Calculated properties

HSE06-D3(BJ)//r2SCAN+rVV10 gives the reaction O-AlMe(OiPr)* + NH2 → O-AlMe(OCMe2)* + NH3 (hydrogen abstraction by a radical; following O-H* + AlMe2(OiPr) → O-AlMe(OiPr)* + CH4; the grafted Al is bonded to one O and one OH of the surface) on OH-terminated α-cristobalite SiO<sub>2</sub>(101) with 4.9 OH nm⁻² as single silanols (periodic cell with a 1.63 nm² cross section) (remark: not checked against measurements; depends by tenths of an eV on whether the radical is hydrogen-bonded; depends on whether the radical takes a hydrogen bond; the saddle may be that of another motion) an activation energy E<sub>a</sub> measured from the adsorbed state of 0.17 eV and an energy of the activated complex with the isolated reactants taken as zero of -0.58 eV. r2SCAN+rVV10 gives the ligand transfer F* + SiCl4 → Cl* + SiFCl3, which hands Cl to a top Ga atom (originally bonded to 5 F) on amorphous GaF3 (1.39 nm² cell) (remark: this method missed its lab check on barriers; one site of one small amorphous model) an E<sub>a</sub> from the adsorbed state of 0.38 eV, a relative energy of the transition state, with the separated reactants as zero of -0.14 eV, an E<sub>TS</sub> − E<sub>products</sub>(ads) of 1.20 eV and an overall activation barrier including product desorption (maximum energy increase from any state to a subsequent one) of 0.44 eV. r2SCAN on r2SCAN+rVV10 geometries predicts that the reaction Si-H + CH3OH → Si-OCH3 + H2 of one molecule with one Si-H bond in a-Si:H with C_H = 10 at.% (simulation cell: H<sub>12</sub>Si<sub>108</sub>) (one 1.5 Å target bond screened for a low TS, attacked Si coordinated by H (1.50 Å), Si (2.35 Å), Si (2.45 Å) and Si (2.49 Å), leaving H coordinated by 1 Si) (remark: barely checked against measurements; a learned potential made the glass; other bonds change too; probably about 0.2 eV too low, to judge by coupled cluster on molecules) has a barrier height from the molecule's lowest-energy configuration adjacent to the bond of 1.69 eV. RPBE//r2SCAN+rVV10 predicts that the reaction OH* + N2H4 → NHNH2* + H2O (surface group's replacement) on hydroxyl-terminated β-Ga<sub>2</sub>O<sub>3</sub>(010), 5.8 terminal OH and 5.8 bridging OH per nm² (1.37 nm² slab cell) (remark: not checked against measurements; the barrier may be largely the molecule's release from another site) has an E<sub>a</sub> from the adsorbed state of 1.09 eV, a ΔE‡ measured from the infinitely separated reactants of 0.58 eV and a barrier for the back reaction of the adsorbed products of 0.01 eV. HSE06-D3(BJ)//r2SCAN+rVV10 predicts that the reaction PH2C(CH3)3(g) → PHC(CH3)3* + H* (dissociative adsorption) at two atoms of one trimer (bare As and bare As) on InAs(111)B-2×2 free of foreign adsorbates (1.92 nm² slab cell) (remark: r2SCAN+rVV10 missed its lab check on barriers; a lower path may exist) has an E<sub>a</sub> from the adsorbed state of 1.44 eV, a ΔE‡ measured from the infinitely separated reactants of 0.84 eV, a reverse activation energy of 1.38 eV and an energetic span of the reaction path (largest rise from any state to a later one) of 1.44 eV. HSE06-D3(BJ)//r2SCAN+rVV10 with a CCSD(T) cluster correction predicts that the etch step (*N)2SiF2 + H2O(g) → (*N)SiF2(OH) + *NH (H2O breaking the Si-N back bond; once the site has reacted with 1 HF; the site also has a dative bond to *NH2) on β-Si<sub>3</sub>N<sub>4</sub>(0001) with F and NH coverages of 6.0 and 6.0 nm⁻² (periodic slab with a lateral area of 1.50 nm²) (remark: r2SCAN+rVV10 missed its lab check on barriers; a higher saddle may lie on the way; a lower path may exist) has an E<sub>a</sub> (from the adsorbed state) of 1.25 eV and a transition-state energy minus the sum of the isolated reactant energies of 0.88 eV. ωB97M-V//r2SCAN+rVV10 with a CCSD(T) cluster correction gives the reaction SiCl4(g) + H* → SiCl3* + HCl(g) (exchange with a surface group; the two bonds swap partners) at a surface Si atom on hydrogen-passivated silicon (001) surface with 2×1 periodicity (2.36 nm² slab cell) (remark: not checked against measurements) an E<sub>a</sub> from the adsorbed state of 2.24 eV, a ΔE‡ measured from the infinitely separated reactants of 1.87 eV, a barrier for the back reaction of the adsorbed products of 1.67 eV and an effective energy barrier including the desorption step (largest climb from any state to any later state) of 2.24 eV. rev-vdW-DF2//r2SCAN+rVV10 predicts that the ligand transfer F* + SnCl4 → Cl* + SnFCl3, which hands Cl to a top In atom (originally bonded to 3 O and 3 F) on In<sub>2</sub>O<sub>3</sub>(111) (bixbyite, Ia-3, fluorinated surface, 3.4 F/nm²) (lateral cell area of 1.78 nm²) (remark: r2SCAN+rVV10 missed its lab check on barriers; a higher saddle may lie on the way; the barrier may be largely the molecule's release from another site; the reagent may bind far more strongly at the surface's O) has an E<sub>a</sub> from the adsorbed state of 1.26 eV and an overall activation barrier including product desorption (maximum energy increase from any state to a subsequent one) of 1.40 eV. r2SCAN+rVV10 predicts that the etch step (*Ge)SiF3 + F(g) → *Ge• + SiF4(g) (F• breaking the last Si-Ge back bond, from the Si side) on Ge(111) with one H on each top Ge atom (lateral cell area of 1.25 nm²) (remark: this method missed its lab check on barriers; no saddle was found; semilocal DFT tends to lower or remove radicals' barriers) has a ΔE‡ relative to the initial state of 0.00 eV. PBE0-D3(BJ) on r2SCAN+rVV10 geometries gives the reaction Ti-O + NH3 → Ti-NH2 + H-O of one molecule with one Ti-O bond in non-crystalline TiSi<sub>2</sub>O<sub>6</sub> (one representative bond, d(Ti–O) = 1.93 Å, forming ∠Ti–O–Ti = 92° and 128°, attacked Ti bound to 5 O, leaving O to 3 Ti) (remark: barely checked against measurements; a learned potential made the glass; other bonds change too; probably about 0.2 eV too low, to judge by coupled cluster on molecules; the search is unsure in glasses with a metal; includes the molecule's move from another atom, where it may react more easily) a barrier height from the molecule's lowest-energy configuration adjacent to the bond of 2.15 eV. HSE06-D3(BJ)//r2SCAN+rVV10 gives the reaction O-H* + SiMe3(NMe2) → O-SiMe3* + HNMe2 (first ligand exchange) on hydroxylated rutile SnO2(110), with 4.7 terminal OH and 4.7 bridging OH per nm² (1.29 nm² cell) (remark: r2SCAN+rVV10 missed its lab check on barriers; a barrierless path may exist; a higher saddle may lie on the way; a lower path may exist; sensitive to the slab's thickness; the saddle covers only a later part of the step) a kinetic barrier, largest minimum-to-TS energy rise of 0.70 eV. RPBE//r2SCAN+rVV10 gives the reaction H2Se(g) → SeH* + H* (dissociative adsorption; SeH goes to the In atom and H to the P atom) at the two atoms of one dimer (bare In and bare P) on clean InP(001)-2×4 with mixed dimers (periodic cell with a 2.77 nm² cross section) (remark: r2SCAN+rVV10 missed its lab check on barriers) an activation energy E<sub>a</sub> measured from the adsorbed state of 0.03 eV, an energy of the activated complex with the isolated reactants taken as zero of -0.03 eV and a reverse activation energy of 0.97 eV.